{"compound": "SrCaI2Br2", "space_group": "P-1", "method": "DFT-r2SCAN", "hole eff. mass (directional harmonic avg.) [m_e]": 1.286}
{"compound": "W4Se5STe2", "space_group": "P1", "method": "rVV10", "remark": "doubtful: it relaxed to a cell whose proportions differ from the given one's by over 8%", "hole eff. mass (directional harmonic avg.) [m_e]": 0.995, "G_VRH [GPa]": 30.12, "Hill Young's modulus E_H [GPa]": 74.76, "frequency of the highest optical mode at Γ in the computed cell [cm⁻¹]": 349.3, "mixing energy relative to W2S3Te and W2Se3Te in the Cm structure [meV per atom]": 3.270, "Poisson's ratio (Hill)": 0.241}
{"compound": "Ga2Al2TeS3Se2", "space_group": "P1", "method": "HISS", "remark": "doubtful", "hole eff. mass (directional harmonic avg.) [m_e]": 1.169}
{"compound": "Rb2GeClBr3", "space_group": "Immm", "method": "DFT-PBEsol", "hole eff. mass (directional harmonic avg.) [m_e]": 0.148, "G_VRH [GPa]": 8.44, "Hill Young's modulus E_H [GPa]": 22.08, "Poisson's ratio (Hill)": 0.308, "longitudinal wave speed c_L in a polycrystal [km s⁻¹]": 2.899}
{"compound": "KPH2", "space_group": "Imm2", "method": "SOGGA", "hole eff. mass (directional harmonic avg.) [m_e]": 0.618}
{"compound": "Cu4TiTe4", "space_group": "I-42m", "method": "HISS", "hole eff. mass (directional harmonic avg.) [m_e]": 0.657, "G_VRH [GPa]": 26.16, "Hill Young's modulus E_H [GPa]": 66.66, "elastic tensor component C11 [GPa]": 74.57, "elastic tensor component C12 [GPa]": 34.10, "elastic tensor component C13 [GPa]": 36.86}
{"compound": "MgAlGaSnAs4", "space_group": "I-4", "method": "DFT-PBEsol", "hole eff. mass (directional harmonic avg.) [m_e]": 0.139, "G_VRH [GPa]": 28.98, "Hill Young's modulus E_H [GPa]": 74.89, "frequency of the highest optical mode at Γ in the computed cell [cm⁻¹]": 328.8, "mixing energy relative to MgGa2SnAs4 and MgAl2SnAs4 in the I-42m structure [meV per atom]": 1.320, "Poisson's ratio (Hill)": 0.292}
{"compound": "Cd2ZnSe2Te", "space_group": "I-4m2", "method": "DFT (LDA)", "hole eff. mass (directional harmonic avg.) [m_e]": 0.128, "G_VRH [GPa]": 18.94, "Hill Young's modulus E_H [GPa]": 51.20, "elastic tensor component C11 [GPa]": 89.22, "elastic tensor component C12 [GPa]": 33.84}